At the OFR2 level, Hf2NiCu3AlGa [P3m1] (+2.25% biaxial strain in the (0001) plane, other dimensions held) shows an electronic DOS in a window of about ±0.4 eV centered on the Fermi energy of 0.426 states/eV per atom.